First-principles data

| Formula | Symmetry | System | Theory | Remark | Result |
|---|---|---|---|---|---|
| BiSbTe3 | P2/m | interstitial Ru, an ordered alloy | r²SCAN+rVV10 | the spin is unsure; a lower state may be missing | N$_{unpaired}$ (q = +2) 0.0; N$_{unpaired}$ (q = +1) 1; N$_{unpaired}$ (q = -2) 0.0; local magnetic moment on the Ru atom in charge state +1, within its PAW sphere 0.46 μB |
| SiO$_2$ (amorphous, densified) | - | reaction Si-O + NH3 → Si-NH2 + H-O of one molecule with one Si-O bond, at the TS for cleavage of one typical Si–O bond (length 1.62 Å, Si–O–Si angle 137°, Si center bound to 4 O, departing O to 2 Si) | r²SCAN+rVV10 | the glass is a bond-switching model; the attacked bond doesn't fully break | imaginary vibrational frequency with the remaining glass atoms frozen 378 cm-1; d(Si–O) between the attacked and leaving atoms 2.39 Å; r(Si_attacked–N_molecule) 1.79 Å; distance d(N–H) between the molecule's N and the H being transferred 1.29 Å; separation between the departing oxygen and the hydrogen being transferred 1.15 Å |
| rutile (O$_2$Ti) | - | vanadium-for-Ti substitution, charge -1, spin 1, about D2h symmetry, nucleus: Ti with 6 O at 1.92 to 2.02 Å, 3.54 Å from the atom with the most spin, mean of 4 alike | r²SCAN on HSE06 geometries | not checked against measurements | C$_Q$(⁴⁷Ti) -13.3 MHz |
| polar orthorhombic (Pca21) HfO2 with Ba on 3.12% of the cation sites and W on 3.12% of the cation sites | - | stress-free, one quasi-random Hf30BaWO64 cell | DFT-HSE06 | not checked against measurements | theoretical band gap (counting any defect levels) 3.8 eV |
| the gas-phase protolysis MoO2(NH2)Cl + NH3 → MoO2(NH2)2 + HCl | - | - | CCSD(T)//ωB97X-D3(BJ) | the same calculation in ωB97M-V missed its lab check on activation energies; the saddle lies below the separated products; its basis overbinds saddles with such heavy atoms, so the barrier is probably too low | singlet TS enthalpy relative to isolated reactants (T = 298 K) 57.5 kJ/mol |
| gas-phase reaction TiMe(OMe)3 → Ti(OMe)3 + Me | - | - | a collision-limit estimate on ωB97M(2)//PBE0-D3(BJ) | not checked against measurements | log10 of the upper limit to the high-pressure-limit rate constant (s⁻¹) at 200 °C -7.7; log10 of the upper limit to the high-pressure-limit rate constant (s⁻¹) at 300 °C -3.1; log10 of the upper limit to the high-pressure-limit rate constant (s⁻¹) at 400 °C 0.2 |
| amorphous HfO2 with 6.7 OH per nm², then modified (added HCl: 5.0 per nm²) | - | recoil ejection of HfCl2 from the surface, kick along the outward normal to the group HfCl2 as a whole, which has 4 Hf-O and 1 Hf-Cl bonds to the surface and whose Hf lies 1.85 Å below the highest atom, 1.19 nm² cell at 0 K, one trajectory after a recoil of 7.127 eV, the departing fragment being the kicked atoms with any ligands that hung on them, less any that have broken away | r²SCAN molecular dynamics | may be off, as the trajectory didn't conserve energy well; a learned potential made the glass | backward pull on the departing fragment at 23.8 fs 5.26 eV/Å; backward pull on the departing fragment at 52.3 fs 4.37 eV/Å; backward pull on the departing fragment at 94.3 fs 2.41 eV/Å; backward pull on the departing fragment at 158.8 fs -0.03 eV/Å; backward pull on the departing fragment at 229.3 fs 0.85 eV/Å; backward pull on the departing fragment at 307.3 fs 0.20 eV/Å |
| aqueous conversion of [Pt(C2H7NO)2]²⁺ (square planar, singlet, ligand bound by 2 alcohol OH and 2 amine N, protonated at coordinated alcohol O ×2) to [Pt(C2H7NO)2(H2O)]²⁺ (square planar, singlet, ligand bound by 1 alcohol OH and 2 amine N, protonated at alcohol O and coordinated alcohol O) | - | balanced by liquid water; ligand, in any protonation state: ethanolamine | PBE0-D3(BJ)/SMD//B3LYP-D4 with no outer waters | not checked against measurements | standard Gibbs free energy change at 25 °C 5.3 kJ/mol |
| RhSi | Pnma, No. 62 | Nb-for-Rh substitution | DFT-r2SCAN | - | q$_{Bader}$(Nb) 1.14 e; magnetic moment on the Nb atom 0 μB; defect relaxation volume 6.9 Å^3; nearest Nb–Si separation 2.53 Å; nearest Nb–Rh separation 2.72 Å |
| Nb | Im$\bar{3}$m, No. 229 | interstitial Mn diffusion | PBEsol on r²SCAN geometries | - | Mn magnetic moment at the saddle point 0 μB |
| antiparallel bilayer of H-WTe2 on GaS in AbbA BaB stacking | - | site order bottom to top, uppercase = anion, coherently strained layers | HSE06-D3(BJ) on r²SCAN+rVV10 geometries | not checked against measurements | electrostatic potential jump from the vacuum below to the vacuum above -14.7 mV |
| Ga dangling bond with three N back-bonds and added NH$_2$ near the Si$_3$N$_4$ interface on the polar faces of GaN | - | d = 0.6 Å into GaN, interface 1: Ga-polar GaN(0001)/Si$_3$N$_4$ | HISS | one site in one model; the site was built around H, so may be tight; a lower structure may be missing; the passivant also bonds to other atoms; its depth differs with its charge; not checked against measurements | passivation ΔE referenced to molecular N$_2$ and H$_2$, midgap Fermi level of GaN, negative if exothermic -2.28 eV; ΔE$_r$ of passivation by NH$_3$ releasing 1/2 H$_2$ (ΔE$_r$ < 0 exothermic), E$_F$ = midgap of GaN -1.05 eV |
| c-Si | - | interstitial Rh atom, charge +1, spin 1, about Td symmetry, nucleus: Si with 4 Si at 2.36 Å, 6.08 Å from the atom with the most spin, mean of 24 alike | DFT-HSE06 | - | site spin magnetisation (Voronoi-cell integration) 0.005 electrons; p contribution to the site's PAW-sphere spin magnetisation 0.002 electrons |
| CH2CC adsorbed on Ir(100) | - | - | rev-vdW-DF2 | - | net adsorbate charge (Bader partitioning of the electron density) -0.46 e; adsorption-induced work function change at a coverage of one adsorbate per 1.19 nm² -0.35 eV; largest harmonic frequency of the adsorbed species 3116 cm-1 |
| amorphous InGaZnO$_4$ cooled from the melt at 3 K/ps | - | O atom (of a hydroxyl; neighbours Ga at 1.90 Å (which has 4 O), Zn at 2.03 Å (4 O), Zn at 2.15 Å (5 O); H at 1.022 Å; 1.02 Å from the defect) at interstitial H (charge -1; as a hydroxyl; nearest metals Ga at 2.3 Å, Zn at 2.4 Å, Zn at 2.5 Å, Zn at 2.6 Å and In at 2.6 Å) | HSE06 ΔSCF on r²SCAN geometries | a learned potential made the glass; it may ionize in a larger cell; metals trap two of the electrons, and in HSE06 such forms are almost never as stable as charge +1; without the cell's charged background, about 0.2 eV higher per unit of positive charge | E$_B$(O 1s) − ⟨E$_B$(O 1s, defect-free film)⟩ 0.84 eV |
| C_O with added H near the a-HfO$_2$/a-InGaZn$_4$O$_7$ interface | - | a-InGaZn$_4$O$_7$ side of interface 1, d = 3.7 Å | DFT-r2SCAN | one site in one model; the passivant doesn't stay bonded at the defect; this method missed its lab check | O-H bond length, charge state +5 1.031 Å; harmonic-approximation O-H stretch wavenumber ν̃ at q = +5 2482 cm-1; harmonic O-D stretch wavenumber at charge state +5 1807 cm-1; anharmonic O–D stretching-mode wavenumber (q = +5) 1436 cm-1 |
| hydroxylated (010) face of beta-Ga$_2$O$_3$ bearing 5.8 terminal and 5.8 bridging OH groups per square nanometer | - | surface Ga atom (bonded to 5 O, and to O of the adsorbate; 1.7 Å below the adsorbate-free surface's top heavy atom) beside the adsorbed product of the step O-ZnEt* + H2O → O-Zn(OH)* + C2H6 (earlier: ZnEt2 binds at O-H and loses Et as C2H6), coverage 0.73 × 10¹⁴ cm⁻² | r²SCAN+rVV10 | the product may have lower forms | shortest Ga–O bond 1.92 Å; largest bond length d(Ga–O) 2.09 Å; Ga–O bond length to the adsorbate 2.05 Å |
| first transition structure in the reaction where the HF$_2$⁻ anion cleaves the Si–N bond of Si(OH)$_3$–NHSiH$_3$ (a molecular model of silicon nitride) in water | - | 6 further explicit waters, etchant at 1 mol/L, associative path; at this point: Si-F forms | B3LYP-D4/C-PCM | - | interatomic distance r(Si-N) for the bond to the departing group 1.860 Å; abs(ν$_{imag}$) 158 cm-1; Si···F distance for the bond being formed 2.419 Å; entering group–reaction centre–leaving group angle 172 deg |
| wurtzite ZnO | P63mc | Ag on Zn's site next to Si on Zn's site, in its lowest form at each charge | DD-r²SCAN | not checked against measurements | ε(+2/+1) − E$_v$ 0.79 eV; ∂(ε(+2/+1) − E$_{VBM}$)/∂P -6 meV/GPa; shift per unit pressure of the (+2/+1) trap depth measured from the conduction band edge, E$_C$ − E$_T$ 21 meV/GPa |
| reaction MoH(Cp)* → MoH* + (Cp)* on Si-terminated Mo5Si3(110) | - | - | optB88-vdW//rev-vdW-DF2 | the same calculation in rev-vdW-DF2 missed its lab check; the saddle has no imaginary mode on a rigid slab | intrinsic activation energy of the surface step, from the adsorbed reactant 2.68 eV |
| GeSe in the amorphous state | - | reaction Ge-Ge + CH3OH → Ge-OCH3 + H-Ge of one molecule with one Ge-Ge bond, reaction at one typical bond 2.72 Å long, with 2 Se and 1 Ge around the attacked germanium and 2 Se and 2 Ge around the outgoing one, whose remaining bonds lie 114°, 115° and 127° from the reacting bond | PBE0-D3(BJ) on r²SCAN+rVV10 geometries | not checked against measurements; a learned potential made the glass; includes a lasting rearrangement of the glass | energy of the pre-reaction complex relative to the gas-phase molecule and the bare glass 0.76 eV |
| amorphous Ga-Zn oxide (Ga:Zn = 1:1) | - | O atom (bonded to 3 Ga and 1 Zn; 3.84 Å from the defect) at an O vacancy (charge +2; the missing O was bonded to 2 Ga and 1 Zn; nearest metals Zn at 1.8 Å, Ga at 2.0 Å, Ga at 2.4 Å, Ga at 3.0 Å and Zn at 3.2 Å) | DFT-r2SCAN | such values missed their lab check; a learned potential made the glass; the sign means little, as η is near 1 | ¹⁷O quadrupolar coupling constant C_Q 2.41 MHz; electric field gradient asymmetry parameter 0.92 |
| ferroelectric LiNbO3 | R3c | Co on Nb's site | r²SCAN with HSE06 band edges | less sure for a partly filled d or f shell; the host's gap is unsure; this method missed its lab check | ε(+3/+1) − E$_v$ 1.30 eV; E$_c$ − ε(+3/+1) 3.73 eV |
| gas-phase reaction Mo(MeCp)(CO)(NO) + Si(OH)3(Si(OH)3) → Mo(Si(OH)3)2(MeCp)(CO)(NO) | - | second reactant: a molecular model of an oxygen vacancy, which is an Si-Si bond; surface modeled: silica | ωB97X-D3(BJ) | - | Mo Hirshfeld charge (first reactant) 0.43 e; reacting Si–Si bond distance in reactant 2 2.32 Å; Si-Si Mayer bond order (reacting bond, second reactant) 0.88; Si Hirshfeld charge (reaction site, second reactant) 0.42 e |